DFT results

With HSEsol, we obtain for CsBa₃SnCl₃ in #221 a magnetic moment of 0.00 μ_B/atom.
With DFT-PBE, we obtain for NaBaF₃ in #221 a magnetic moment of 0.00 μ_B/atom.
With PBE0, we obtain for LiMgF₃ in #148 a magnetic moment of 0.00 μ_B/atom.
With hybrid DFT (HSE06), we obtain for lead difluoride in #157 a magnetic moment of 0.00 μ_B/atom.
Calculations on Hg2TeI in Cmcm with r²SCAN+D3 yield a magnetic moment of 0.00 μ_B/atom.
With DFT (r2SCAN), we obtain for Na₃VO₂F₄ in #7 a magnetic moment of 0.00 μ_B/atom.
Calculations on barium zirconium borate in #148 with r²SCANh yield a magnetic moment of 0.00 μ_B/atom.
With r²SCANh, we obtain for RbLiZnCl4 in I-4 a magnetic moment of 0.00 μ_B/atom.
Calculations on KInSnS₄ in #10 with r²SCAN+rVV10 yield a magnetic moment of 0.00 μ_B/atom.
With DFT (r2SCAN), we obtain for CaPt₂Si₂ in #129 a magnetic moment of 0.00 μ_B/atom.
Calculations on InAlO3 in C2/m with DFT-PBE yield a magnetic moment of 0.00 μ_B/atom.
Calculations on SmFeAl in #38 with DFT (r2SCAN) (remark: 4f moments left out) yield a magnetic moment of 0.00 μ_B/atom.
With r²SCAN+rVV10, we obtain for CsInSn₂Br₆ in #31 a magnetic moment of 0.00 μ_B/atom.
With DFT (r2SCAN), we obtain for lead zinc tungstate in #31 a magnetic moment of 0.00 μ_B/atom.
Calculations on NbIrBe in #62 with DFT (r2SCAN) yield a magnetic moment of 0.00 μ_B/atom.
Calculations on RaNpO₃ in #74 with DFT-PBE yield a magnetic moment of 0.60 μ_B/atom.
With DFT (r2SCAN), we obtain for LiBeAlO3 in P63mc a magnetic moment of 0.00 μ_B/atom.
Calculations on vanadium(III) chloride in #15 with r²SCAN+U+rVV10 yield a magnetic moment of 0.00 μ_B/atom.
With r²SCAN+U, we obtain for MnV₃O₆ in #1 a magnetic moment of 0.00 μ_B/atom.
With DFT-PBEsol, we obtain for Na₂RaCdSb₂ in #26 a magnetic moment of 0.00 μ_B/atom.
With r²SCAN+rVV10, we obtain for Ni₂ZrSi in #194 (remark: the magnetic order is undecided) a magnetic moment of 0.06 μ_B/atom.
With DFT (r2SCAN), we obtain for KGd₅S₆ in #164 a magnetic moment of 0.60 μ_B/atom.
Calculations on K₄LiAlO₄ in #23 with DFT (r2SCAN) yield a magnetic moment of 0.00 μ_B/atom.
Calculations on Ag2NiCoF6 in P21/c with DFT-PBE yield a magnetic moment of 0.00 μ_B/atom.
With r²SCAN+rVV10, we obtain for KBaSb in P63/mmc a magnetic moment of 0.00 μ_B/atom.
With DFT (r2SCAN), we obtain for Zr2Cu3Zn2 in R-3m a magnetic moment of 0.00 μ_B/atom.
Calculations on Fe₂OCl₄ in #8 with r²SCAN+U+rVV10 yield a magnetic moment of 0.00 μ_B/atom.
With r²SCAN+U, we obtain for Ni(VO)₂(PO₄)₂ in #14 a magnetic moment of 0.00 μ_B/atom.
With DFT (r2SCAN), we obtain for L12 Mg₃In in #221 a magnetic moment of 0.00 μ_B/atom.
Calculations on GaAlSiO₄ in #173 with DFT-PBE yield a magnetic moment of 0.00 μ_B/atom.
Calculations on BaV₆O₁₁ in #194 with DFT (r2SCAN) yield a magnetic moment of 0.56 μ_B/atom.
With r²SCAN+rVV10, we obtain for Cs2Si2S5 in R3 a magnetic moment of 0.00 μ_B/atom.